formula & space group & system & functional & remark & specific surface energy [J/m2] \\
\hline
TlP & F-43m & (210) surface & r2SCAN meta-GGA & - & 0.44 \\
orthorhombic Ba$_{4}$ZnO (barium zinc oxide) & Cmcm, no. 63 & (100) face & r2SCAN meta-GGA & - & 0.30 \\
orthorhombic Cu-Al compound Cu$_{2}$Al & Cmcm, no. 63 & (021) face & r2SCAN meta-GGA & - & 1.56 \\
orthorhombic Ca-Cu-Al compound CaCuAl$_{4}$ & Cmcm, no. 63 & (021) face & r2SCAN+rVV10 & - & 1.25 \\
MgV2O6 & P-1 & (100) surface & r2SCAN+U & - & 0.68 \\
monoclinic Cs$_{2}$SSe$_{2}$Si & C2/m, no. 12 & (001) face & r2SCAN+rVV10 & - & 0.25 \\
BaLaCuTe3 & Pnma & (001) surface & r2SCAN meta-GGA & - & 0.42 \\
rhombohedral Sc-Mg-Rh compound ScMg$_{3}$Rh$_{4}$ & R$\bar{3}$m, no. 166 & (11$\bar{2}$0) face & r2SCAN meta-GGA & - & 1.74 \\
InLiO$_{4}$Si olivine & - & (010) face & r2SCAN meta-GGA & may be polar & 1.47 \\
orthorhombic Sr-Au-Zn compound Sr$_{2}$Au$_{5}$Zn$_{5}$ & Cmmm, no. 65 & (021) face & r2SCAN meta-GGA & - & 0.85 \\
rhombohedral V$_{3}$Mn$_{3}$Si$_{2}$ (vanadium manganese silicide) & R3m, no. 160 & (01$\bar{1}$8) face & r2SCAN meta-GGA & - & 2.20 \\
BiIn2S4 & Imma & (001) surface & r2SCAN+rVV10 & - & 0.28 \\
tetragonal SbSn$_{5}$Te$_{4}$ & I4/mmm, no. 139 & (114) face & r2SCAN meta-GGA & - & 0.24 \\
hexagonal V$_{5}$GaC$_{2}$ (vanadium gallium carbide) & P6$_{3}$/mmc, no. 194 & (0001) face & r2SCAN+rVV10 & - & 2.88 \\
trigonal Mn-Fe-Ga compound MnFe$_{4}$Ga & P3m1, no. 156 & (10$\bar{1}$1) face & r2SCAN meta-GGA & - & 1.91 \\
HfZr3C4 & Pm-3m & (100) surface & r2SCAN meta-GGA & - & 1.75 \\